r²SCAN gives a C atom (bonded to 5 Ta at 2.16 to 2.31 Å; in the electrode's outer plane) in a stack of TaC(001)/m-HfO2(001)/TaC(001) stack (remark: one small model of the interface) a carbon net charge from Bader partitioning of the ground-state density of -1.79 e.
LAK on r2SCAN geometries gives an O vacancy holding two H (charge +1; as two H on metals; the missing O was bonded to 1 In and 3 Ga; nearest metals Ga at 2.1 Å, Ga at 2.3 Å, In at 2.3 Å, Ga at 2.9 Å and In at 3.6 Å) in amorphous In-Ga mixed oxide with a molar In-to-Ga ratio of 1:5 (remark: not checked against measurements; a learned potential made the glass; the structure isn't a minimum in HSE06; this form is never the stable one in HSE06) a standard deviation of the complete electron paramagnetic resonance line shape from hyperfine coupling to indium, gallium and hydrogen nuclei of 23.1 mT, a second-moment width √M2 of the full In, Ga and H ESR hyperfine envelope omitting the nucleus with the largest share of M2 of 8.6 mT and an effective fraction of the ~180-atom cell over which the spin is delocalised (participation ratio) of 0.020.
transition-state theory on rev-vdW-DF2//r2SCAN+rVV10 predicts that the reaction Co(CO)3(NO) → O* + C3CoNO3* on bare Cu(111) (0.88 nm² cell, gas at 10 Pa) (remark: this method missed its lab check on sticking probabilities; the product can fall back, so it assumes a further step that takes 1 s; with estimated vibrations) has a log₁₀ of the net reaction rate per surface site (s⁻¹) at 150 °C, side reactions ignored of -3.6, a log₁₀ of the net reaction rate per surface site (s⁻¹) at 250 °C, side reactions ignored of -3.0, a log₁₀ of the net reaction rate per surface site (s⁻¹) at 350 °C, side reactions ignored of -3.7 and a log₁₀ of the net reaction rate per surface site (s⁻¹) at 450 °C, side reactions ignored of -4.9.
ωB97X-D3(BJ) predicts that the gas-phase protolysis TiBr4 + HN(CH3)2 → Ti(N(CH3)2)Br3 + HBr has a r(Ti–Br) of the reacting bond in the first reactant of 2.30 Å, a MBO(Ti–Br) for the reacting bond in the first reactant of 1.24, a Hirshfeld partial charge on the Ti atom of the first reactant of 0.30 e, a reacting H-N bond distance in reactant 2 of 1.01 Å and a MBO(H–N) for the reacting bond in the second reactant of 0.98.
HSE06 + Boltzmann transport with a constant mean free path predicts that LuNiGa2 in Cmcm (r2SCAN structure, axes a < c < b) (remark: the same calculation in r2SCAN missed its lab check) has an ordinary Hall effect (OHE) coefficient in a weak a-axis magnetic field at 295 K (negative for electrons) of 2.81 ×10⁻¹⁰ m³/C, a low-field Hall coefficient R0 for H ∥ b at T = 295 K of 6.89 ×10⁻¹⁰ m³/C, an ordinary part of the weak-field Hall coefficient at 295 K for H//c (RH < 0 if electron-like) of 2.46 ×10⁻¹⁰ m³/C and an ordinary ⟨RH⟩ (295 K, B → 0, orientation average) of 4.05 ×10⁻¹⁰ m³/C.
ωB97M-V/SMD//B3LYP-D4 predicts that the aqueous GeF3-OGe(OH)3 + F⁻ reaction (Ge–O cleavage, GeO2 cluster model) (plus 3 explicit H2O, etchant conc. 1 M, proceeding associatively) (remark: this method missed its lab check) has a ΔEel(separated reactants → reactant complex) of -66.6 kJ/mol, an electronic energy of adduct IM1 with respect to the separated reactants of -153.5 kJ/mol, a second-transition-state electronic energy ΔE measured from the isolated reactants (Ge–O bond making) of -146.6 kJ/mol, an electronic energy of the second intermediate (adduct) relative to the isolated reactants of -180.0 kJ/mol, an electronic energy change from the separate reactants to transition state 3 (3 hydrogen transfers) of -137.9 kJ/mol and an IM3 adduct electronic energy (vs. free reactants) of -163.7 kJ/mol.
r2SCAN + Boltzmann transport with a constant mean free path predicts that LiIn in Fd-3m (r2SCAN structure) (remark: this method missed its lab check; the lattice has imaginary phonons at 295 K in one or more functionals; the mean Hall coefficient's sign depends on the scattering that is assumed; the bands' parts of the mean Hall coefficient nearly cancel, so unequal scattering could change even its sign) has an ordinary low-field Hall coefficient RH at 295 K (negative for electrons) of -1.30 ×10⁻¹⁰ m³/C.
transition-state theory on HSE06-D3(BJ)//r2SCAN+rVV10 predicts that HfCl4 adsorbed on OH-terminated amorphous Al2O3 (7.2 OH nm⁻²) (surface cell area 1.11 nm²) (remark: not checked against measurements; includes a surface proton's move; one patch of a glass that a learned potential made; the slab has a lower form) has a molecular desorption activation energy from the local Arrhenius slope at 250 °C of 2.62 eV, a base-10 logarithm of the rate constant for desorption of the intact molecule in s⁻¹ at 150 °C of -12.9, a base-10 logarithm of the rate constant for desorption of the intact molecule in s⁻¹ at 250 °C of -6.9, a base-10 logarithm of the rate constant for desorption of the intact molecule in s⁻¹ at 350 °C of -2.9 and a base-10 logarithm of the rate constant for desorption of the intact molecule in s⁻¹ at 450 °C of 0.0.
r2SCAN+rVV10 predicts that the band of the bend of OH bonded to two Hf (the lower in wavenumber of 2 such; 2 modes per cell) at the reacting site before the step O-H* + HfBr4 → O-HfBr3* + HBr on hydroxylated monoclinic HfO2(-111) slab carrying 2.3 bridging and 2.3 terminal OH groups per square nanometer (1.3 nm² surface cell) (remark: not checked against measurements) has a surface-normal component of the infrared intensity per cell of 58 km/mol.
RPBE//rev-vdW-DF2 gives the reaction Ru(tmm)(CO)3(g) + 11 O3(g) → Ru(s) + 7 CO2(g) + 3 H2(g) + 11 O2(g) (tmm: trimethylenemethane) (remark: this method missed its lab check, putting depositions too far uphill) a reaction energy (electronic) of -38.92 eV, a ΔrG at 200 °C, pi = 1 bar for every gas of -44.85 eV, a ΔrG at 300 °C, pi = 1 bar for every gas of -46.02 eV and a ΔrG at 400 °C, pi = 1 bar for every gas of -47.18 eV.
ωB97M-V/SMD//B3LYP-D4 predicts that Si(OSiH3)(OH)2–OSiH3 + H2O (aqueous Si–O cleavage assisted by H2SO4, SiO2 cluster model) (3 additional explicit water molecules, 1 M preassociated etchant, associative pathway) (remark: this method missed its lab check) has a Gibbs energy change ΔG for forming the prereaction complex from the separated reactants at 25 °C of 19.9 kJ/mol, a first transition-state free energy referenced to the reactants at infinite separation (silicon–oxygen bond formation, 25 °C) of 68.9 kJ/mol, a Gibbs free energy of the first intermediate (adduct) relative to the separated reactants at 25 °C of 63.2 kJ/mol, a ΔG(separated reactants → TS2) at 25 °C with 2 H transfers in TS2 of 72.8 kJ/mol, a free energy of intermediate 2 (an adduct) with respect to the isolated reactants at 25 °C of 69.0 kJ/mol and a G(TS3, Si-O breaking + H transfer) − G(separated reactants) at 25 °C of 70.9 kJ/mol.
B2GP-PLYP-D3(BJ)//ωB97X-D3(BJ) gives the gas-phase dissociative ionization e⁻ + TaCl2(OEt) → TaCl2 + OEt⁺ (rearranged) + 2 e⁻ (remark: not checked against measurements; a ground state's spin is unsure) a thermochemical reaction threshold ΔE(0 K) of 11.50 eV.